Task: estimate the r2SCAN+rVV10 result for the reaction AlCl3* + PMe3(g) → AlCl3(PMe3)* at a top Al atom (originally bonded to 3 O) on clean (0001) facet of α-Al2O3 (lateral cell area of 1.37 nm²) (remark: not checked against measurements; a state may be metastable).
Answer: reaction energy ΔE for taking up the ligand 1.08 eV

Q: What does RPBE//rev-vdW-DF2 give for the dissociation step *Mo(C6H6)(CO)3 → *Mo(CO)3 + *C6H6 on O/Mo(110) with 11.4 O atoms per nm² already on the surface (simulation cell of 1.75 nm² in the surface plane) (remark: the layer has a lower arrangement that the search missed; the surface itself rearranges; the layer rearranges into a higher form than its reference, and a lower one may exist; only an estimate, as no saddle converged)?
A: The energy of the activated complex relative to the reactant in the gas phase is 3.71 eV.

Q: What does r2SCAN give for Hf0.5Zr0.5O2:Sc (Pca2₁, 18.8% cation-site substitution, 4.69% of O sites vacant for charge balance) (0 GPa, Hf13Zr13Sc6O61 quasirandom supercell, single configuration) (remark: not checked against measurements; the polar phase is strongly distorted; a more distorted form of the stress-free polar phase is lower)?
A: The average high-frequency dielectric constant ε_∞ is 4.76.

Q: What does optB88-vdW//rev-vdW-DF2 give for the reaction NiH(tmeda)Cl* + H* → Ni(tmeda)Cl* + H2* on Al/Ni-terminated NiAl(110) (tmeda: tetramethylethylenediamine) (remark: the same calculation in rev-vdW-DF2 missed its lab check; only an estimate, as no saddle converged; further bonds break past the saddle)?
A: The activation energy relative to the separately adsorbed reactants is 1.10 eV.

Q: What does harmonic transition-state theory on rev-vdW-DF2 give for the reaction Ni(iPr-amd)2* + H* → Ni(iPr-amd)* + HiPr-amd* on Ni-terminated δ-Ni2Si(100) (axes b < a < c) (HiPr-amd: N,N'-diisopropylacetamidine, iPr-amd: N,N'-diisopropylacetamidinate) (remark: this method missed its lab check on barriers; only an estimate, as no saddle converged)?
A: The lg(k_f/s⁻¹) at 200 °C, site-normalised, unit coverages is 0.6, the lg(k_f/s⁻¹) at 300 °C, site-normalised, unit coverages is 2.9, the lg(k_f/s⁻¹) at 400 °C, site-normalised, unit coverages is 4.6 and the log10 of the reverse reaction rate per site in s⁻¹ at unit coverages and 300 °C is -12.1.

Q: What does transition-state theory on r2SCAN+rVV10 (no better than guessing on published processes) give for the initial uptake of tricarbonyl(1,3-cyclohexadiene)ruthenium after the inhibitor (dimethylamino)trimethylsilane (100 Pa; a full layer wherever it stays) on bare TiN(100) vs. a-SiO2, σ(OH) = 4.1 nm⁻² (10 Pa precursor partial pressure) (remark: this method missed its lab check on sticking probabilities; first steps on ideal surfaces, not a film's selectivity; one patch of a glass that a learned potential made; the limits are for a further step that takes 1 s or no time; the slab has a lower form; this approach missed its lab check on selectivity; uptake on SiO2 is rough; uptake on TiN(100) may be too high)?
A: The lower end of the estimated range of log10 of the TiN(100) versus SiO2 uptake-rate ratio at 150 °C is 23.9, the lower end of the estimated range of log10 of the TiN(100) versus SiO2 uptake-rate ratio at 250 °C is 19.1, the log10(r_TiN(100)/r_SiO2) upper bound (150 °C) is 53.8 and the log10(r_TiN(100)/r_SiO2) upper bound (250 °C) is 45.1.

Q: What does transition-state theory on r2SCAN+rVV10 give for the reaction SiH2CH3* + H* → SiH2* + CH4(g) (elimination from an adsorbed fragment; the group's CH3 leaves with the other site's H) at neighbouring atoms of two dimers in one row (Ge-SiH2CH3 and Ge-H) on otherwise H-passivated Si(001)-2×1 surface (2.36 nm² slab cell) (remark: not checked against measurements)?
A: The log₁₀ of the first-order rate constant for barrier crossing at 400 °C, in s⁻¹ is -6.0, the log₁₀ of the first-order rate constant for barrier crossing at 600 °C, in s⁻¹ is -1.7, the log₁₀ of the first-order rate constant for barrier crossing at 800 °C, in s⁻¹ is 1.0 and the log₁₀ of the first-order rate constant for barrier crossing at 1000 °C, in s⁻¹ is 2.8.

Task: estimate the transition-state theory on HSE06-D3(BJ)//r2SCAN+rVV10 result for the reaction N-MoCl4* + NH3 → N-MoCl3(NH2)* + HCl (co-reactant's ligand exchange; following N-H* + MoCl5 → N-MoCl4* + HCl; the grafted Mo is bonded to one N of the surface; one surface proton has also moved) on β-Si3N4(0001) surface with 6.0 NH2/nm² and 6.0 NH/nm² (1.50 nm² slab cell) (remark: r2SCAN+rVV10 missed its lab check on barriers; the products lie above the transition state).
Answer: log₁₀ of the rate of crossing the barrier from the gas, per free site, in s⁻¹, at p = 1 Torr and T = 100 °C -3.0, log₁₀ of the rate of crossing the barrier from the gas, per free site, in s⁻¹, at p = 1 Torr and T = 200 °C -1.7, log₁₀ of the rate of crossing the barrier from the gas, per free site, in s⁻¹, at p = 1 Torr and T = 300 °C -0.8, log₁₀ of the rate of crossing the barrier from the gas, per free site, in s⁻¹, at p = 1 Torr and T = 400 °C -0.1, base-10 logarithm of the rate constant (s⁻¹) at 100 °C, with the adsorbed state as the initial state -2.7 and base-10 logarithm of the rate constant (s⁻¹) at 200 °C, with the adsorbed state as the initial state 0.8

Task: estimate the a collision-limit estimate on ωB97M-V//PBE0-D3(BJ) result for the gas-phase reaction [Pb(OtBu)2]2 → 2 Pb(OtBu)2 (remark: not checked against measurements).
Answer: upper-bound log10 k(p→∞) at 200 °C, with k in s⁻¹ -0.1, upper-bound log10 k(p→∞) at 300 °C, with k in s⁻¹ 3.6 and upper-bound log10 k(p→∞) at 400 °C, with k in s⁻¹ 6.1

Task: estimate the r2SCAN+rVV10 result for Ca+Hf co-substituted AlN in the zinc blende structure (cation site fractions: Ca 4.17%, Hf 4.17%) (0 GPa, Al44Ca2Hf2N48 quasirandom supercell, single configuration).
Answer: CN_eff(Al) 4.0, mean bond distance of Al to its bonded neighbours 1.898 angstrom, CN_eff(Hf) 4.0, mean bond distance of Hf to its bonded neighbours 2.032 angstrom, CN_eff(Ca) 4.0 and mean bond distance of Ca to its bonded neighbours 2.214 angstrom

Q: What does ωB97M-V//ωB97X-D3(BJ) give for the gas-phase dissociative ionization e⁻ + SiMe3(NiPr2) → SiMe2(NiPr2) + CH3⁺ + 2 e⁻ (remark: not checked against measurements)?
A: The thermodynamic threshold energy at 0 K is 13.68 eV.

Task: estimate the r2SCAN result for an O atom (bonded to 1 In, 1 Ga and 1 Zn; 3.85 Å from the defect) at interstitial H (charge +1; as a hydroxyl; nearest metals In at 2.5 Å, In at 2.5 Å, Zn at 2.6 Å, In at 2.7 Å and In at 2.7 Å) in amorphous InGaZnO4 of low density (4.75 g/cm³) (remark: such values missed their lab check; a learned potential made the glass).
Answer: oxygen-17 quadrupolar coupling C_Q 4.06 MHz and electric field gradient asymmetry parameter 0.18